1. Si-site Al at the Σ11 symmetric tilt grain boundary with (113) boundary plane and [1-10] tilt axis in fluorite NiSi2, one solute atom per 0.72 nm²: DFT-PBEsol (remark: not checked against measurements) segregation energy from a substitutional site in bulk NiSi2 (negative if bound) (most stable site) 0.05 eV